Calculated properties

| formula | symmetry | method | remark | result |
|---|---|---|---|---|
| Ca2Rh3As | R-3m | r2SCAN | - | e-ph resistivity at 300 K (I ∥ ab) 34.27 uOhm cm; ρ_ph(300 K) along c 26.55 uOhm cm; total EPC strength λ 0.420; electron mean free path at 300 K 5.981 nm |
| ordered Mg₀.₅Hg₀.₅S | P4̄m2 | LDA | without LO-TO splitting | highest Γ-point phonon frequency 359 1/cm |
| YCdNS | R3̄m | HSE06+D3(BJ) | - | mean atomic volume 18.6 A^3/atom |
| GaAl2BP4 | P3m1 | optB88-vdW | without LO-TO splitting | highest Γ-point phonon frequency 685 1/cm |